When the EI fragmentation Zr(NCO)4 + e⁻ → [NCO]⁺ + Zr(NCO)3 + 2e⁻ (gas phase) is calculated with ωB97M-V//ωB97X-D3(BJ) (remark: not checked against measurements), the 0 K thermochemical limit for the reaction is 16.77 eV.
When C on Al's site next to N on O's site in alpha-Al2O3 in R-3c (charge -1, spin 1/2, about C1 symmetry, nucleus: O with 1 C at 1.44 Å and 3 Al at 1.94 to 2.13 Å, 1.44 Å from the atom with the most spin) is calculated with r2SCAN on HSE06 geometries (remark: this charge is never the stable one), the e²qQ/h for ¹⁷O is -8.65 MHz and the Voronoi spin population of the atom is 0.053 electrons.
We ran r2SCAN+rVV10 on an unsupported (110) nanosheet comprising 8 cationic layers of orthorhombic Pca21-HfO2 (polar axis ∥ c, double-sided NH3 adsorption at 1 per 36 Å² per face) (remark: not checked against measurements; sensitive to the arrangement of H; the k-mesh can miss a band edge) and found that its electron affinity (EA) based on the bulk conduction band edge, averaged over the top and bottom surfaces is 1.32 eV.
We ran PBE0-D3(BJ)//ωB97X-D3(BJ) on the gas-phase dissociative ionization e⁻ + Ga(CF3) → Ga⁺ + CF3 + 2 e⁻ (remark: not checked against measurements) and found that its 0 K thermochemical limit for the reaction is 8.67 eV.
When the reaction CH3NH2* → CH3* + NH2* on Al-terminated RuAl(100) is calculated with harmonic transition-state theory on r2SCAN+rVV10//rev-vdW-DF2 (remark: the same calculation in rev-vdW-DF2 missed its lab check on barriers), the log10 of the reverse rate constant in s⁻¹ at 300 °C, per site at unit coverages is -10.5 and the log10 of the reactive sticking coefficient at 300 °C is -8.9.
We ran r2SCAN on a Mo-for-Zr substitution in monoclinic ZrO2 in P21/c, monoclinic (net spin moment: 1 μB for charge +1, 2 μB for charge 0) (remark: from an extrapolated curve; such barriers missed their lab check, and real ones can be far lower) and found that its E_b,n (classical, CC diagram, q = +1 before capture) is 0.35 eV.
We ran PBEsol ΔSCF on r2SCAN geometries on an O interstitial in rutile SnO2 in P42/mnm, tetragonal (charge 0, atom: Sn with 7 O at 2.01 to 2.20 Å, 2.2 Å from the defect) (remark: such values missed their lab check, which had only other elements) and found that its ΔE_B(Sn 3d) relative to the perfect crystal is 0.16 eV.
When the etch step Cl2(g) → Cl (held as an anion, near the surface but with no covalent bond to it) + Cl (on a further Si and a further Si), with the surface's Si-Si parted (the first reaction of Cl2 near the Si-Si back bond of (*Si)SiCl3; once the site has reacted with 2 Cl2; Ge in place of one of the site's Si neighbours) on Si(100) 2×1 with both atoms of every dimer bearing one Cl (cell area 1.18 nm²) is calculated with r2SCAN+rVV10 (remark: this method missed its lab check on barriers; a higher saddle may lie on the way; another bond may react more easily; includes the strain of a crowded layer), the reaction barrier with respect to the adsorbed reactant is 0.92 eV, the saddle-point energy relative to the separated reactants is 0.73 eV, the activation barrier in the reverse direction is 0.31 eV and the overall barrier (largest rise from any state to a later one) is 0.92 eV.
When a Zn atom (bonded to 3 O; 3.78 Å from the defect) at an O vacancy (charge +2; the missing O was bonded to 1 In, 1 Ga and 1 Zn; nearest metals In at 2.2 Å, Zn at 2.3 Å, Ga at 2.8 Å, Zn at 3.1 Å and Zn at 3.4 Å) in amorphous In-Ga-Zn oxide (In:Ga:Zn = 1:1:4) is calculated with LAK on r2SCAN geometries (remark: such values missed their lab check; a learned potential made the glass), the ⁶⁷Zn quadrupolar coupling constant C_Q is 53.5 MHz.
When the aqueous C3H5O3⁻ ion (singlet, protonated at alcohol O; ligand, in any protonation state: L-lactate) is calculated with ωB97M-V/SMD//B3LYP-D4 with no outer waters, the HOMO level is -9.584 eV, the LUMO energy (may be a diffuse state) is 1.134 eV, the ΔE_solv (continuum model) is -272.2 kJ/mol and the total dipole moment (COM origin) is 5.83 D.
We ran ωB97X-D3(BJ) on the gas-phase protolysis Ru(EtCp)(dmpd) + HCOOH → Ru(EtCp)(HCOO) + Hdmpd (Hdmpd: 2,4-dimethyl-1,3-pentadiene, dmpd: 2,4-dimethylpentadienyl) and found that its S(TS) − S(separated reactants) at 298 K and 1 bar on the singlet spin surface is -178.2 J/(mol K) and its zero-point energy correction to the activation enthalpy from separated reactants (singlet pathway) is -10.6 kJ/mol.
We ran RPBE//rev-vdW-DF2 on Ir(cyclo[CCHCHCHCH])(CH2CHCHCH2) adsorbed on Ir(111) (remark: the same calculation in rev-vdW-DF2 missed its lab check) and found that its formation energy relative to Ir(s), CH4(g) and H2(g) is 11.21 eV.
When the etch step (*N)2(*NH)Si(OH) + H2O(g) → (*N)2Si(OH)2···*NH2 (H2O adding across the Si-N back bond (to *NH)) on β-phase Si3N4 (0001) surface functionalized with NH2 at 6.0 groups/nm² and NH at 6.0 groups/nm² (in-plane cell area of 1.50 nm²) is calculated with HSE06-D3(BJ)//r2SCAN+rVV10 (remark: r2SCAN+rVV10 missed its lab check on barriers), the reaction barrier measured from the adsorbed initial state is 2.09 eV, the saddle-point energy relative to the separated-reactant asymptote is 1.56 eV and the backward activation energy E_a,b is 0.49 eV.
When the reaction cyclo[C(CH2CH3)(SiCl)CHCHCHCH]* → (EtCp)* + SiCl* on Ni-terminated δ-Ni2Si(100) (axes b < a < c) is calculated with r2SCAN+rVV10//rev-vdW-DF2 (remark: not checked against measurements), the reaction energy for separately adsorbed reactants and products is -0.19 eV.
We ran r2SCAN+rVV10 on a 2-atom W cluster on the bare α-MoO3(010) surface (lowest in energy among the flat-lying isomers) and found that its min. d(W–W), intracluster is 2.42 Å, its shortest distance to a surface O atom is 1.92 Å, its Bader charge transfer from the cluster to the support (positive when the cluster loses electrons) is 2.93 e, its m_s of the cluster (Hirshfeld, net) is 0.0 μB and its adhesion energy relative to the free cluster frozen in its supported geometry (positive = bound) is 10.57 eV.
When H interstitial in amorphous In-Ga-Zn-O (In:Ga:Zn = 1:3:6) (charge +1, hydroxyl O bonded to Zn at 1.96, 2.00 and 2.21 Å, next O at 1.97 Å from H) is calculated with r2SCAN (remark: a learned potential made the glass; this method's wavenumbers just missed their lab check), the harmonic O–H bond-stretching wavenumber is 3480 1/cm, the r(O–H) is 0.979 Å and the net charge on H by Bader partitioning is 0.60 e.